{"compound": "tetragonal CuAl2AsSe2", "space_group": "I-4m2", "method": "DFT (r2SCAN)", "compression modulus [GPa]": 73}